## Mo8Cr [I4/mmm]
hybrid DFT (HSE06) results
density of states within about 0.2 eV of the Fermi energy: 0.440 states/eV per atom

## Zr3SSe2Te3 [P3m1, no. 156]
BEEF-vdW results
density of states within about 0.2 eV of the Fermi energy: 0.231 states/eV per atom

## LaCoGa6 [P4/mmm, no. 123]
DFT (r2SCAN) results
density of states within about 0.2 eV of the Fermi energy: 0.381 states/eV per atom
G_VRH: 46.41 GPa
VRH Young's modulus: 119.2 GPa
elastic modulus C11: 161.2 GPa
elastic modulus C12: 48.11 GPa
elastic modulus C13: 64.20 GPa

## UPt2Sn [P63/mmc, no. 194], +2.4% (0001) biaxial strain, out-of-plane dimension fixed
WC results
density of states within about 0.2 eV of the Fermi energy: 1.742 states/eV per atom
spin polarization near the Fermi level: 49.25 %
maximum local spin moment: 1.434 μB